First-principles data

formula, case, method, remark, result
F-for-O substitution in amorphous In-Zn oxide with 5 In to every 1 Zn, "at an O site with original bond lengths of 1.87 and 1.91 Å (Zn–O) and 2.03 Å (In–O), E_F at the CBM, relative to ½F2 and ½O2", DD-PBE0, a learned potential made the glass; not checked against measurements; one site in one model, formation energy at charge +1 -1.67 eV
Mo(OH) on Si-terminated tetragonal MoSi2(112), -, rev-vdW-DF2, this method missed its lab check, formation energy w.r.t. Mo(s) + H2O(g) + H2(g) -0.81 eV
surface-bound CH3C(C)CH2 on silicon-terminated Mo5Si3(110), -, rev-vdW-DF2, this method missed its lab check, formation energy w.r.t. CH4(g) + H2(g) 3.34 eV
CH3CHNHCH3 on Rh(111), -, rev-vdW-DF2, this method missed its lab check, E_f [CH4(g)/NH3(g)/H2(g) reference] 1.31 eV
Ru(acac)2(CO) adsorbed on Ru/Si-terminated CsCl-type RuSi(110), acac: acetylacetonate, r2SCAN+rVV10//rev-vdW-DF2, the same calculation in rev-vdW-DF2 missed its lab check, "formation energy ΔE_f with respect to solid ruthenium and gaseous CH4, H2O and H2 12.28 eV"
interstitial Cl in amorphous In-Ga oxide (In:Ga = 1:2), "mean over sites, Fermi level at the conduction band minimum, against ½Cl2", DD-PBE0, a learned potential made the glass; not checked against measurements, formation energy at charge -1 -0.91 eV
MoHO2Br on Mo(110), -, r2SCAN+rVV10//rev-vdW-DF2, "the same calculation in rev-vdW-DF2 missed its lab check; some starts fell apart, so it may be short-lived", "formation energy ΔE_f with respect to solid molybdenum and gaseous HBr, H2O and H2 -4.83 eV"
self-trapped holes (a peroxide at charge +2) in amorphous In2O3, "on atoms within a few Å of an O site at the top of the valence band, originally bonded to In at 2.14 Å, In at 2.21 Å, In at 2.31 Å, In at 2.31 Å, Fermi level at the conduction band minimum, against the perfect film", hybrid DFT (HSE06), "a learned potential made the glass; not checked against measurements, and a related check on crystals missed; one site in one model", formation energy at charge +2 2.08 eV
near-interface H interstitial in Si3N4/Si(001), "2.1 Å into the Si from interface 1, bonded to 1 Si at charge +1, bonded to 1 Si at charge -1, Fermi level at the VBM of Si, against H2 molecules", HISS, one site in one model; its depth differs with its charge; not checked against measurements, formation energy of the defect with charge q = +1 -0.12 eV
fluorine-on-oxygen substitutional defect in amorphous indium-gallium-zinc oxide (In:Ga:Zn molar ratio of 1:3:6), "O site with initial bond lengths O–Zn 1.92 and 1.97 Å, O–Ga 2.03 Å, O–In 2.23 Å, Fermi level at the CBM, chemical potentials from ½F2 and ½O2", HSE06 (relaxed in HSE06), a learned potential made the glass; not checked against measurements; one site in one model; a lower form of another sort isn't counted, formation energy at charge +1 -0.41 eV
nitrogen-on-oxygen substitutional defect in amorphous indium-gallium-zinc oxide (In:Ga:Zn molar ratio of 3:1:2), "O site, originally CN = 3 with r(O–In) = 2.07, 2.13, 2.15 Å, E_C − E_F = 0, w.r.t. ½N2 and ½O2", HISS, "a learned potential made the glass; not checked against measurements, and a related check on crystals missed; one site in one model", formation energy at charge -1 4.93 eV
CH3N(CH2)CH3 on Co(0001), -, rev-vdW-DF2, this method missed its lab check, E_f [CH4(g)/NH3(g)/H2(g) reference] 2.03 eV
interstitial H near the interface of amorphous Al2O3 on amorphous In3GaZn2O8, "2.8 Å into the amorphous In3GaZn2O8 from interface 1, bonded to 1 O at charge +1, bonded to 1 In + 1 Zn at charge -1, Fermi level at the VBM of amorphous In3GaZn2O8, against H2 molecules", hybrid DFT (HSE06), one site in one model; its depth differs with its charge; not checked against measurements, formation energy of the defect with charge q = +1 -2.73 eV
"molecular N2 trapped interstitially in an amorphous In/Ga/Zn oxide, In:Ga:Zn = 2:1:1", "at a site beside a void where it rests at charge 0 as an N2 molecule, with N bonded to In at 2.53 Å, and N bonded to Zn at 2.36 Å, In at 2.61 Å, Fermi level at the conduction band minimum, against N2 gas", DFT (r2SCAN), a learned potential made the glass; not checked against measurements; without dispersion; one site in one model, formation energy at charge 0 1.18 eV
an O vacancy near the interface of monoclinic HfO2(001) on amorphous SiO2, "3.5 Å into the monoclinic HfO2 from interface 2, at a site bonded to 3 Hf, Fermi level at the VBM of monoclinic HfO2, against O2 molecules", DFT (r2SCAN), one site in one model; not checked against measurements, formation energy of the defect with charge q = 0 6.75 eV; formation energy of the defect with charge q = -1 11.27 eV; formation energy of the defect with charge q = -2 15.89 eV
PO on Pt(111), -, optB88-vdW//rev-vdW-DF2, the same calculation in rev-vdW-DF2 missed its lab check, E_f [H2O(g)/PH3(g)/H2(g) reference] -2.28 eV